Calculated properties

Calculations on Sr2Pd6Sb (space group C2/m) with DFT (r2SCAN) yield a net magnetic moment μ of 0.00 μB per atom.
With r2SCAN+rVV10, we obtain for tetragonal PbThSi$_{2}$O$_{8}$ (space group I-4m2) a crystal density of 6.82 g/cm³ and a cohesive energy of 6.24 eV atom⁻¹.
Calculations on tetragonal LaRu$_{2}$Al$_{2}$B (space group P4/mmm) with DFT (r2SCAN) yield a calculated E$_{g}$ of 0.00 eV.
Calculations on orthorhombic Ba$_{4}$BeZnP$_{4}$ (space group I222) with hybrid DFT (HSE06) yield a calculated lowest direct bandgap of 1.30 eV.
Calculations on tetragonal CsHf$_{3}$Te$_{2}$ (space group P4/mmm) with r2SCAN+rVV10 yield an enthalpy of formation of -0.74 eV atom⁻¹.
With DFT (r2SCAN), we obtain for the (113) facet of tetragonal AcPt$_{2}$Si$_{2}$ (space group P4/nmm) a γ$_{surf}$ of 1.24 J m⁻².
Calculations on the (010) facet of orthorhombic ThOs (space group Cmcm) with r2SCAN+rVV10 yield a γ$_{surf}$ of 1.29 J m⁻².
Calculations on tetragonal Tl$_{2}$Hg$_{7}$Te$_{10}$ (space group P-4m2) with DFT (PBE) yield a net magnetic moment μ of 0.00 μB per atom.
With DFT (PBE), we obtain for TaC on 1.8 nm HfO2 and 0.7 nm SiO2, cap plane with 3 Ti, oxygen plane with 3 N a work of separation per unit area of 5.56 J m⁻².
With r2SCAN+rVV10, we obtain for rhombohedral Ca$_{11}$Te$_{9}$Cl$_{4}$ (space group R-3m) a crystal density of 3.96 g/cm³, an energy above the convex hull of competing phases of 13 meV/atom and a cohesive energy of 4.29 eV atom⁻¹.
With LDA, we obtain for Ge(111) terminated with 2/3 F and 1/3 P under −2% strain a ΔE$_{graft}$ of 0.0554 eV per site, an IE of 6.27 eV and an electron affinity (EA) of 6.27 eV.
Calculations on hexagonal Y$_{2}$ThTe$_{3}$ (space group P-6m2) with r2SCAN+rVV10 yield a net magnetic moment μ of 0.04 μB per atom.
With DFT (r2SCAN), we obtain for PrOs4B4 (space group P42/n) an enthalpy of formation of -0.42 eV atom⁻¹.
With PBE, we obtain for Cu/Ni/Cu(111) at −1% strain, 150 °C, 10000 Pa a lowest ΔE for place exchange with the second layer of 0.20 eV, an O + H reaction barrier of 1.20 eV and a log10(cleaning time/s) of 0.22.
Calculations on orthorhombic Ba$_{5}$NiCuAg$_{3}$ (space group Cmc2$_{1}$) with DFT (r2SCAN) yield a net magnetic moment μ of 0.00 μB per atom.
Calculations on the (0001) facet of trigonal InGeSbO$_{6}$ (space group P312) (same facet, different termination) with r2SCAN+rVV10 (remark: may be polar) yield a γ$_{surf}$ of 2.69 J m⁻².